Computed values

With r²SCAN, we obtain for Cs3PO3S in P21/m, No. 11 a formation energy of -2.11 eV/atom.
With r2SCAN+rVV10, we obtain for ZrTl4O4 in C2/m, No. 12 a formation energy of -1.70 eV/atom.
With r²SCAN, we obtain for Pt7NiHo2 in Pmm2, No. 25 a formation energy of -0.87 eV/atom.
With r²SCAN, we obtain for La6Sb5Te7 in Pmm2 (no spin) a formation energy of -1.51 eV/atom.